Simulation summary

| Formula | Symmetry | System | Method | Remark | Defect formation enthalpy ΔHf [eV] |
|---|---|---|---|---|---|
| Ca3Mg3In8 | C2/m | V(Mg)^0 (next to 6 In and 2 Mg), 28-atom host supercell, chemical potentials taken from the elemental phases | GAM | doubtful: it includes the strain energy of another functional's geometry | 0.41 |